Simulation summary

| crystal | symmetry | theory | result |
|---|---|---|---|
| Al$_{8}$SbAs$_{7}$ | F$\bar{4}$3m | r2SCAN meta-GGA | density 3.78 g/cm³; energy above competing phases 20 meV/atom; cohesive energy 3.77 eV/atom |
| magnesium thiogallate | I$\bar{4}$ | r2SCAN+rVV10 | density 3.17 g/cm³; energy above competing phases 13 meV/atom; cohesive energy 3.96 eV/atom |
| Ba3VO5 | I4/mcm | r2SCAN+U | density 5.74 g/cm³; energy above competing phases -7 meV/atom |
| FeTi2O5 | Cmcm | r2SCAN+U | density 4.13 g/cm³; energy above competing phases 2 meV/atom |